Simulation summary

single titanium adatom at an A-type step, with its square microfacet, on Cu(111) / RPBE (remark: the same calculation in r2SCAN+rVV10 missed its lab check on metal adatoms; the adatom is metastable, as it's lower once it enters or rearranges the surface) / energy change on adsorbing a free atom at the step's foot (negative if bound) -3.718 eV
Pd/Pt(100), single adatom at a close-packed step / r2SCAN+rVV10 (remark: this method missed its lab check on metal adatoms; the program warned about an electronic state) / energy change on adsorbing a free atom at the step's foot (negative if bound) -4.439 eV
a single Pt adatom at a B step (with a triangular microfacet) of Os(0001) / RPBE (remark: the same calculation in r2SCAN+rVV10 missed its lab check on metal adatoms) / energy change on adsorbing a free atom at the step's foot (negative if bound) -5.359 eV
single iron adatom at an A-type step, with its square microfacet, on Ag(111) / DFT (PBEsol) (remark: the same calculation in r2SCAN+rVV10 missed its lab check on metal adatoms) / energy change on adsorbing a free atom at the step's foot (negative if bound) -3.426 eV